Calculated properties

The (100) surface of Ta5W [C2/m] was studied in r²SCAN+rVV10, where its surface energy equals 3.05 J/m2.
Within r²SCAN+U, the (100) surface of manganese scandium oxide MnSc2O4 [Fd-3m, #227] (remark: may be polar) is found to have a surface energy of 1.68 J/m2.
Within RPBE, the (100) surface of lithium strontium germanide LiSr2Ge3 [Pnnm, #58] (slab: large) is found to have an adsorption energy of H by RPBE of -0.343 eV.
Within DFT (r2SCAN), the (11-21) surface of hafnium aluminum nitride Hf5Al3N [P63/mcm, #193] is found to have a surface energy of 2.12 J/m2.
Within DFT (r2SCAN), the (100) surface of LiPd6Ge [Fm-3m] is found to have a surface energy of 1.42 J/m2.
As7AuMn6O24 [P21/m, #11] was studied in r²SCAN+U, where its shear modulus equals 29 GPa and its Young's modulus equals 76 GPa.
the zirconium platinum carbide Zr3PtC [Pnma, #62] was studied in DFT (r2SCAN), where its volume equals 17.9 Å³/atom.
As measured, CoSn3 (phase not stated) has a Young's modulus of 98 GPa. CoSn3 [Cmce] was studied in r²SCAN+rVV10, where its shear modulus equals 50 GPa and its Young's modulus equals 120 GPa.
the magnesium nickel aluminum oxide Mg8NiAl15O32 [R-3m, #166] was studied in DFT (r2SCAN), where its formation energy equals -3.13 eV/atom.
Within DFT (r2SCAN), the (010) surface of AlPSZn [Pca21, #29] is found to have a surface energy of 0.41 J/m2.
Within DFT (r2SCAN), intermetallic YGa3 [P63/mmc, #194] is found to have a formation energy of -0.58 eV/atom.
the silver mercury selenide Ag2HgSe2 [C2/m, #12] was studied in optB86b-vdW, where its formation energy equals -0.07 eV/atom.
The (111) surface of LiRuIn2 [Fm-3m] (another cut) was studied in DFT (r2SCAN), where its surface energy equals 0.97 J/m2.
Within r²SCAN+U, W2O5 [P2/m] is found to have a shear modulus of 80 GPa and a Young's modulus of 214 GPa.
Within r²SCAN+rVV10, Sr2AgHg [Amm2] is found to have a net magnetic moment of 0.00 μB/atom.
intermetallic LaY2Pt9 [R-3m, #166] was studied in DFT (r2SCAN), where its net magnetic moment equals 0.00 μB/atom.